Computed values

Within HSE06 (partly with r2SCAN force constants) + T-matrix and Boltzmann transport, an antimony-for-aluminum substitution in aluminium arsenide (AlAs) (charge +2, defect conc. 1E20 cm-3, w/o free-carrier scattering) (remark: the same calculation in r2SCAN missed its lab check on dopants that give free carriers; from a small supercell, whose images affect the defect strongly) is found to have a κ_L (300 K, defect mass perturbation only) of 41.1 W/m-K.
Within PBEsol (partly with r2SCAN force constants) + T-matrix and Boltzmann transport, the arsenic interstitial in carbon (C) (#227) (net charge +2, 1 unpaired e⁻, 1E20 defects/cc, free-carrier scattering omitted) (remark: the same calculation in r2SCAN missed its lab check on dopants that give free carriers; leaves out scattering by the defect's spin or reorientation; from a small supercell, whose images affect the defect strongly) is found to have a LTC at 300 K with the defect modelled as massless and altering only the interatomic force constants of 555 W/m-K.
A tantalum-for-carbon substitution in zinc blende carborundum (1×10²⁰ cm⁻³ defects in the +1 charge state, Ta displaced from the lattice site on relaxation, without phonon–carrier scattering) was studied in HSE06 (partly with r2SCAN force constants) + T-matrix and Boltzmann transport (remark: the same calculation in r2SCAN missed its lab check on dopants that give free carriers; the defect's scattering is probably a little low; may not be converged in the phonon mesh; from a small supercell, whose images affect the defect strongly), where its lattice thermal conductivity κ_L at 300 K including only the force-constant perturbation of the defect equals 238 W/m-K.
Within HSE06 (partly with r2SCAN force constants) + T-matrix and Boltzmann transport, a beryllium-for-gallium substitution in β-gallium sesquioxide (-1 charge state, tetrahedrally coordinated Ga site, defect density 1×10^20 cm^-3, without phonon-carrier scattering, cell with b < c < a) (remark: the same calculation in r2SCAN missed its lab check on dopants that give free carriers; the defect's scattering is probably a little low; the change in the bonds probably reaches beyond the atoms calculated) is found to have a lattice contribution to the thermal conductivity parallel to a at 300 K of 11.6 W/m-K, a phonon thermal conductivity in the b direction at 300 K of 18.0 W/m-K and a lattice contribution to the thermal conductivity normal to both the a and b axes at 300 K of 15.5 W/m-K.